Computed values

Q: What does r²SCAN give for La2AuGe3 (Imm2)?
A: The EFG V_zz (Au) is 19.3 ×10²¹ V/m², the Au-site field-gradient asymmetry parameter is 0.16, the absolute value of eQV_zz/h at the gold nucleus is 255 MHz and the frequency of the uppermost Au NQR line is 128 MHz.

Task: estimate the r²SCAN result for Ni2In on Ge(110).
Answer: interface energy per unit area 0.39 J/m²

Task: estimate the r²SCAN+U+rVV10 result for RbFe2AuBr8 (P-1).
Answer: electron band mass 19.00 mₑ

Q: What does r²SCAN give for Sr2TaIr4Ge3 (P-4m2)?
A: The absolute value of eQV_zz/h at the tantalum nucleus is 130 MHz and the frequency of the uppermost Ta NQR line is 27.8 MHz.

Q: What does r²SCAN give for 4H-SiC covered by amorphous Ti0.8Ga0.2O1.9 (remark: a learned potential made the glass)?
A: The density of the insulating layer is 3.468 g/cc and the optical permittivity of the dielectric is 4.238.

Q: What does r²SCAN+rVV10 with HSE06 band edges give for I41md NbAs(103) on R3c BiAlO3(11-20) (remark: this method failed a lab check: a barrier's change between two metals on one substrate)?
A: The n-type SBH is 1.03 eV.

Task: estimate the r²SCAN result for FeCoSi (P-3m1).
Answer: distance to the convex hull 38 meV atom⁻¹, crystal binding energy relative to isolated atoms 5.04 eV atom⁻¹, N(E_F) 0.21 per eV per atom, bare electronic specific heat coefficient γ 1.47 mJ/(mol K²) and ρ 7.41 g/cc

Q: What does r²SCAN give for Si covered by amorphous Ba0.8La0.2O1.1 (remark: a learned potential made the glass; this method failed its lab check)?
A: The density of the insulating layer is 5.394 g/cc and the optical permittivity of the dielectric is 3.766.

Task: estimate the r²SCAN+SOC result for Mn2AgZn9 (P4/mmm).
Answer: anisotropy constant K 0.21 MJ/m³ and magnetic anisotropy energy (MAE) 0.11 meV per magnetic atom

Task: estimate the r²SCAN with HSE06 band edges result for a Sb substitutional on Sn in zinc hexafluorostannate (ZnSnF6) (R-3) (defect formation energy minimized over growth conditions) (remark: further charges may be stable).
Answer: midgap formation energy -0.83 eV

Q: What does r²SCAN+SOC give for GdFeO3-type barium zirconium sulfide (remark: The undoped crystal's own electrons and holes change the coefficient by 10 μV/K or more up to 10¹⁸ per cm³ at 900 K, and the second set's often at heavier doping and lower temperature too. Those values hang on the gap, and on giving electrons and holes the same relaxation time. r2SCAN usually makes a gap too narrow. HSE06 gives these bands a gap of 1.75 eV)?
A: The relaxation-time-normalized electrical conductivity of the undoped crystal at 600 K is 3.7e-05 ×10¹⁸ per Ω m s.

Task: estimate the r²SCAN result for BaCa2Ag (P4/mmm).
Answer: ρλ along the worst axis 205 ×10⁻¹⁶ Ω m²

Task: estimate the DD-RSH-CAM result for a native Pt interstitial in Pt2SnS6 (C2/m) (remark: further charges may be stable).
Answer: double donor level (2+/1+) above E_v 0.93 eV and double donor level (2+/1+) below E_c 1.06 eV

Task: estimate the r²SCAN result for gold-197 Mössbauer spectra of K2Au(HF2)F4 (P-1).
Answer: quadrupole splitting ΔE_Q of Au -2.42 mm/s, EFG V_zz (Au) -22.6 ×10²¹ V/m² and Au-site field-gradient asymmetry parameter 0.18

Q: What does r²SCAN give for gold-197 Mössbauer spectra of Mg2AuGe (P4/mmm)?
A: The quadrupole splitting ΔE_Q of Au is 0.90 mm/s, the EFG V_zz (Au) is 8.51 ×10²¹ V/m² and the Au-site field-gradient asymmetry parameter is 0.00.

Q: What does r²SCAN give for BaBi(PO4)2 (P-3)?
A: The electron band mass is 5.80 mₑ.

Task: estimate the r²SCAN with HSE06 band edges result for a native Mo interstitial in Y6MoO12 (R-3) (remark: further charges may be stable).
Answer: triple donor level (3+/2+) above E_v 2.70 eV and triple donor level (3+/2+) below E_c 0.95 eV

Task: estimate the r²SCAN with HSE06 band edges result for a F substitutional on S in Y4N2S3 (Pnnm) (4g site at (0.3, 0.8, 0)) (remark: further charges may be stable).
Answer: donor level (1+/0) above E_v 2.08 eV

Task: estimate the r²SCAN+SOC result for hole transport in ordered BaTe0.2Se0.8 (Immm).
Answer: maximum PF/τ at 300 K with a Seebeck coefficient of at least 100 μV/K in magnitude 8.1 ×10¹⁰ W/(m K² s)

Task: estimate the r²SCAN result for iridium-193 Mössbauer spectra of LaHfTiIr2 (I-4m2).
Answer: quadrupole splitting ΔE_Q of Ir -3.42 mm/s, EFG V_zz (Ir) -22.1 ×10²¹ V/m² and Ir-site field-gradient asymmetry parameter 0.12

Task: estimate the r²SCAN result for CsV4S8 (C2).
Answer: average partial charge on cesium by Bader partitioning 0.88 e, average partial charge on vanadium by Bader partitioning 1.57 e and average partial charge on sulfur by Bader partitioning -0.90 e

Q: What does r²SCAN with HSE06 band edges give for a F-on-O antisite defect in yttrium oxyfluoride (YOF) (P2_1/c) (defect formation energy minimized over growth conditions)?
A: The formation energy in the +1 charge state with the Fermi level at the valence band maximum is -4.57 eV and the formation energy in the -1 charge state with the Fermi level at the valence band maximum is 6.53 eV.

Task: estimate the r²SCAN result for Rb4Hg2O (C2/m).
Answer: EFG V_zz (Hg) -6.51 ×10²¹ V/m², Hg-site field-gradient asymmetry parameter 0.98, absolute value of eQV_zz/h at the mercury nucleus 60.9 MHz and frequency of the uppermost Hg NQR line 35.0 MHz

Task: estimate the r²SCAN with HSE06 band edges result for a native F interstitial in KSc2F7 (Cmmm).
Answer: donor level (1+/0) above E_v 0.75 eV